Calculated properties

With r2SCAN, we obtain for YAu3Al2 [Cmmm] a wavelength of the dip in reflectivity of 510 nm and a reflectance at the dip of 46 %. With r2SCAN, we obtain for NbCaGe3 [P6_3/mmc] a wavelength of the dip in reflectivity of 400 nm and a reflectance at the dip of 48 %. Calculations on MoPt2Ge2Si [Pmc21] with r2SCAN yield a wavelength of the dip in reflectivity of 550 nm and a reflectance at the dip of 45 %. With r2SCAN, we obtain for Ag3Pt2Ba3 [Cmcm] a wavelength of the dip in reflectivity of 550 nm and a reflectance at the dip of 38 %. Calculations on Nb6GaGe [Pm-3] with r2SCAN yield a wavelength of the dip in reflectivity of 480 nm and a reflectance at the dip of 52 %. Calculations on Y2PSe [Pmmn] with r2SCAN yield a wavelength of the dip in reflectivity of 620 nm and a reflectance at the dip of 9 %. Calculations on ZrAl5 [Cmmm] with r2SCAN yield a wavelength of the dip in reflectivity of 610 nm and a reflectance at the dip of 60 %. With r2SCAN, we obtain for B2 RuZr a wavelength of the dip in reflectivity of 470 nm and a reflectance at the dip of 48 %. With r2SCAN, we obtain for RhCa6Ba2 [Fm-3m] a wavelength of the dip in reflectivity of 660 nm and a reflectance at the dip of 50 %. With r2SCAN, we obtain for MoV6Ge [Cmmm] a wavelength of the dip in reflectivity of 550 nm and a reflectance at the dip of 53 %. Calculations on SnIr2Mg [Fm-3m] with r2SCAN yield a wavelength of the dip in reflectivity of 580 nm and a reflectance at the dip of 46 %. With r2SCAN, we obtain for GaAg2Y3 [P4/mmm] a wavelength of the dip in reflectivity of 440 nm and a reflectance at the dip of 40 %. Calculations on Fe9ZnSi2 [I4/mmm] with r2SCAN yield a wavelength of the dip in reflectivity of 720 nm and a reflectance at the dip of 51 %. Calculations on Fe4Rh5Pt [P4/mmm] with r2SCAN yield a wavelength of the dip in reflectivity of 540 nm and a reflectance at the dip of 58 %. Calculations on HfNi3Pt4 [I4/mmm] with r2SCAN yield a wavelength of the dip in reflectivity of 610 nm and a reflectance at the dip of 54 %. With r2SCAN, we obtain for Ru3Zr2Sc [P4/mmm] a wavelength of the dip in reflectivity of 480 nm and a reflectance at the dip of 46 %. With r2SCAN, we obtain for CoMg2 [I4/mcm] a wavelength of the dip in reflectivity of 690 nm and a reflectance at the dip of 47 %. With r2SCAN, we obtain for GaRhMg3 [Cmcm] a wavelength of the dip in reflectivity of 400 nm and a reflectance at the dip of 54 %. With r2SCAN, we obtain for Sn4AuRh2 [R-3m] a wavelength of the dip in reflectivity of 530 nm and a reflectance at the dip of 50 %. With r2SCAN, we obtain for Mg6NiAu5 [Cmmm] a wavelength of the dip in reflectivity of 740 nm and a reflectance at the dip of 76 %. Calculations on MgAg2TeS4 [Imma] with r2SCAN yield a wavelength of the dip in reflectivity of 610 nm and a reflectance at the dip of 47 %. With r2SCAN, we obtain for Mg3RuAg2In3 [P-62m] a wavelength of the dip in reflectivity of 620 nm and a reflectance at the dip of 56 %. With r2SCAN, we obtain for Ga2Zn2La [I4/mmm] a wavelength of the dip in reflectivity of 480 nm and a reflectance at the dip of 53 %. With r2SCAN, we obtain for CuYBC [P4/nmm] a wavelength of the dip in reflectivity of 520 nm and a reflectance at the dip of 38 %. With r2SCAN, we obtain for ZnGd3O [Pm-3m] a wavelength of the dip in reflectivity of 470 nm and a reflectance at the dip of 44 %. With r2SCAN, we obtain for AlGaY4O [Cmcm] a wavelength of the dip in reflectivity of 510 nm and a reflectance at the dip of 43 %. Calculations on AlZn2Y [Cmcm] with r2SCAN yield a wavelength of the dip in reflectivity of 600 nm and a reflectance at the dip of 40 %. Calculations on NbTaTiZr [F-43m] with r2SCAN yield a wavelength of the dip in reflectivity of 520 nm and a reflectance at the dip of 43 %. With r2SCAN+rVV10, we obtain for LaSrSeS [R3m] a wavelength of the dip in reflectivity of 460 nm and a reflectance at the dip of 8 %. With r2SCAN, we obtain for KCo2S2 [I4/mmm] a wavelength of the dip in reflectivity of 670 nm and a reflectance at the dip of 21 %. Calculations on Sc2AsTe [P6_3/mmc] with r2SCAN yield a wavelength of the dip in reflectivity of 480 nm and a reflectance at the dip of 32 %. With r2SCAN, we obtain for ReV4 [R-3m] a wavelength of the dip in reflectivity of 420 nm and a reflectance at the dip of 53 %.